DFT results

According to LDA+U, Gd₂Au₂Sn (P4/mbm) has a theoretical E_g of 0.00 eV.

According to HISS, a (100)-oriented film of indium monophosphide (approximately 14 Å thick, with Sb on the outermost P sites) has a theoretical E_g of 0.97 eV.

According to HSE06, the (10-10) surface of CoPd (P-3m1) (4.6 Å film) has a theoretical E_g of 0.00 eV. Measurements on bulk Pd0.5Co0.5 (alloy) find a band gap of 0 eV (metallic, no gap).

At the rMS-RPBEl level, TiFeCuAl (F-43m) shows a theoretical E_g of 0.00 eV.

According to PBEsol, the (100) face of CsBeF₃ (P2₁2₁2₁) (9.6 Å thin film) has a theoretical E_g of 6.06 eV.

At the r2SCAN+D3(BJ)+SOC level, the (100) face of SrCu₃Ge₂ (C2/m) (21.3 Å thin film) shows a theoretical E_g of 0.00 eV.

At the HSE06 level, Sr₃RuSb₂O₆ (P3̄m1) shows a theoretical E_g of 0.00 eV.

At the PBEsol+DMFT level, YCo₂Si₂ (I4/mmm) shows a theoretical E_g of 0.00 eV.

At the HSE03 level, the (010) face of tin sesquiselenide (Pnma) (6.0 Å thin film) (remark: doubtful: the cells may differ in a second way, such as a distortion that only some of them made, so their differences needn't come from the stated change) shows a theoretical E_g of 1.85 eV.

According to HSEsol, the (11-20) surface of Hf2NiCu3Ga2 (P3m1) (4.1 Å film) has a theoretical E_g of 0.00 eV.

According to PBEsol, HgTl₂SnI₄ (C2/m) has a theoretical E_g of 1.15 eV.

According to r2SCAN+rVV10, the (100) surface of VW8 (I4/mmm) (18.8 Å film) has a theoretical E_g of 0.00 eV.

According to optB86b-vdW, the (001) face of SiGe (P4₁22) (d_slab = 9.7 Å, hydrogen termination) has a theoretical E_g of 1.24 eV. In experiments on Si0.5Ge0.5 (alloy, amorphous), the optical gap is 1.45 eV (film, hydrogenated a-Si,Ge:H, about 50 at.% Ge, glow discharge, Tauc plot).

At the r2SCAN-L level, Sc8Te3S5Se2 (P1) shows a theoretical E_g of 0.00 eV.

At the HISS level, the (110) surface of Sc4ZrZn (P4/mmm) (4.5 Å film) shows a theoretical E_g of 0.00 eV.

At the rev-vdW-DF2 level, NbSeS (Cm) shows a theoretical E_g of 0.00 eV.

At the HSE06 level, the (100) face of MnFe₃PtNi₃ (Imm2) (8.9 Å thin film) shows a theoretical E_g of 0.00 eV.

At the HSE12 level, Sn₂SiGeS₄Se₄ (P1̄) shows a theoretical E_g of 1.07 eV.

At the HSE06 level, the (110) face of AgCu₂GaS₄ (Pmn2₁) (9.7 Å thin film) shows a theoretical E_g of 0.00 eV.

According to HSE06, Rh₂Co₈Pt (C2/m) has a theoretical E_g of 0.00 eV.

At the PBEsol level, LiIn₂BiS₂ (I4̄m2) shows a theoretical E_g of 0.00 eV.

According to HSE06, the (010) face of BiGaO₃ (Pmc2₁) (5.9 Å thin film) has a theoretical E_g of 2.62 eV.

According to LDA, Rb2LiAlH6 (Fm-3m) has a theoretical E_g of 1.92 eV.

At the HSEsol level, the (101̄0) face of Ca₂MgAg₃ (P3̄m1) (4.3 Å thin film) shows a theoretical E_g of 0.00 eV.